DFT results

Q: What does r2SCAN give for Y₄O (space group Pm3̄m, no. 221)?
A: The density of states at the Fermi level is 0.77 per eV per atom.

Q: What does r2SCAN give for Sc₄Ni₂Pt (space group R3̄m, no. 166)?
A: The density of states at the Fermi level is 0.63 per eV per atom.